Within ωB97M-V//r2SCAN+rVV10, EtCOOH adsorbed on bare α-MoO3(010) (coverage 0.77 per nm², intact) is found to have an adsorption energy (negative if bound) of -0.54 eV.
the gas-phase abstraction Ni(tmeda)Cl2 + CH3 → Ni(tmeda)Cl + CH3Cl (tmeda: tetramethylethylenediamine) was studied in PW6B95-D3(BJ)//ωB97X-D3(BJ) (remark: the same calculation in ωB97M-V missed its lab check on activation energies; spin-contaminated; a far lower saddle may exist), where its activation enthalpy at 298 K (from separated reactants, doublet path) equals 53.9 kJ/mol.
Within DD-PBE0, interstitial F in amorphous In-Ga oxide (In:Ga = 3:1) (at a site where it rests at charge -1 as a fluoride ion, with F bonded to Ga at 1.95 Å, In at 2.33 Å, Fermi level at the conduction band minimum, against ½F2) (remark: a learned potential made the glass; not checked against measurements; one site in one model) is found to have a formation energy (charge -1) of -2.81 eV.
the reaction of Al(CH3)* with H* forming Al* and CH4* on Al/Sc-terminated Al3Sc(111) was studied in r2SCAN+rVV10//rev-vdW-DF2 (remark: the same calculation in rev-vdW-DF2 missed its lab check), where its activation barrier from the separately adsorbed reactants equals 2.12 eV.
Within ωB97M-V/SMD//B3LYP-D4 with no outer waters and a literature proton hydration energy, the aqueous-phase complexation reaction Hf(OH)4(H2O)2 + H2PO2⁻ + H⁺ ⇌ Hf(H2PO2)(OH)3(H2O)2 + H2O (ligand, in any protonation state: hypophosphite) (remark: not checked against measurements, and ωB97M-V/SMD's mean absolute error on binding constants is 8.1 log units) is found to have a log10 of the equilibrium constant at 25 °C of 11.4 and a standard Gibbs energy of reaction at 25 °C of -65.3 kJ/mol.
the gas-phase dissociative ionization e⁻ + Rh(EtCp)(cod) → Rh(EtCp)⁺ + cod + 2 e⁻ (cod: 1,5-cyclooctadiene) was studied in B2GP-PLYP-D3(BJ)//ωB97X-D3(BJ) (remark: not checked against measurements), where its thermochemical threshold energy at 0 K equals 10.42 eV.
near-interface V_O in a Hf0.5Zr0.5O2/SiO2/Si(001) heterostructure (0.1 Å into the amorphous SiO2 from interface 1, the upper (001) face of Si against SiO2, at a site bonded to 2 Si) was studied in r2SCAN meta-GGA (remark: one site in one model; shallow levels aren't counted), where its stable charge across the gap of Si equals 0.00 e.
Within PBE0-D3(BJ)//ωB97X-D3(BJ), SbI(g) + e⁻ → Sb⁻(g) + I(g) (remark: not checked against measurements) is found to have a thermochemical threshold energy at 0 K of 1.13 eV.
the reaction CH2C(C)CH2* → CH2CCH2* + C* on Mo/N-terminated β-Mo2N(001) was studied in optB88-vdW//rev-vdW-DF2 (remark: not checked against measurements), where its reaction energy (each species adsorbed separately) equals -0.26 eV.
CH2CCHCCH* on NiSi(010) (Ni/Si termination, cell with b < a < c) was studied in RPBE//rev-vdW-DF2 (remark: the same calculation in rev-vdW-DF2 missed its lab check), where its adsorption energy (negative if bound) equals -3.07 eV and its formation energy (against CH4(g) and H2(g)) equals 6.57 eV.
Within r2SCAN+rVV10, a 5-atom Mo cluster on monolayer WSe2 (lowest heaped or upright form) is found to have a shortest Mo-Mo distance within the cluster of 2.28 Å, a shortest distance to a surface Se atom of 2.50 Å, a net Bader charge on the cluster of 1.01 e, a net Hirshfeld spin moment on the cluster of 1.7 μB and an adhesion energy against the free cluster frozen in this shape (positive if bound) of 3.83 eV.
Indium-site aluminum (AlIn) in cubic InP [F-43m] (neutral, 1e20 defects/cm³) was studied in PBEsol (partly with r2SCAN force constants) + T-matrix and Boltzmann transport (remark: the same calculation in r2SCAN missed its lab check), where its reduction of the lattice thermal conductivity at 300 K equals 44 % and its added thermal resistivity at 300 K equals 15 m K/kW.
the reaction Mo(CO)6* → Mo(CO)5* + CO* on Si-terminated tetragonal MoSi2(112) precovered with 15.7 Si per nm² (1.65 nm² cell) was studied in harmonic transition-state theory on rev-vdW-DF2 (remark: this method missed its lab check on clean surfaces' barriers; the surface itself rearranges; the layer rearranges into a lower form than its reference; the barrier may be far too high, as the path may not begin at the reactant's lowest pose; the search may have missed a lower arrangement of the layer; the layer is metastable; the barrier may be far too high, as the top wasn't joined to the reactant; no saddle, as the path falls straight to the products), where its log10 of the forward rate constant in s⁻¹ (200 °C) equals 6.3, its log10 of the forward rate constant in s⁻¹ (300 °C) equals 7.3, its log10 of the forward rate constant in s⁻¹ (400 °C) equals 8.0 and its log10 of the backward rate constant in s⁻¹ (300 °C, per site at unit coverages) equals 4.6.
Within harmonic transition-state theory on r2SCAN+rVV10//rev-vdW-DF2, *AlClF → *AlF + *Cl on the Al/Ir-terminated IrAl(110) facet (remark: the same calculation in rev-vdW-DF2 missed its lab check on barriers) is found to have a log10 of the forward rate constant in s⁻¹ (200 °C) of 8.4, a log10 of the forward rate constant in s⁻¹ (300 °C) of 9.2, a log10 of the forward rate constant in s⁻¹ (400 °C) of 9.8 and a log10 of the backward rate constant in s⁻¹ (300 °C, per site at unit coverages) of 10.8.
The aluminum–hydrogen complex (Al_Si–H_i) in HfSiO4 [I4_1/amd] (charge 0, C1 symmetry, local vibrational mode: the 3rd highest of 4, a bend or wag of H across its bond to O, in a phonon gap) was studied in HSE06 at r2SCAN's lattice (remark: its lab check passed, but had no case like this), where its harmonic wavenumber equals 784 cm-1.
Within HSE06 + Boltzmann transport with a constant relaxation time, BaPdGe3 [I4mm] (r2SCAN structure) (remark: the same calculation in r2SCAN missed its lab check on Hall coefficients for a constant mean free path; the mean Hall coefficient's sign depends on the scattering that is assumed) is found to have an ordinary weak-field Hall coefficient at 295 K (negative if electron-like) (field along a) of 1.95 ×10⁻¹⁰ m³/C, an ordinary weak-field Hall coefficient at 295 K (negative if electron-like) (field along c) of 3.08 ×10⁻¹⁰ m³/C and an ordinary weak-field Hall coefficient at 295 K (negative if electron-like) (averaged over directions) of 2.33 ×10⁻¹⁰ m³/C.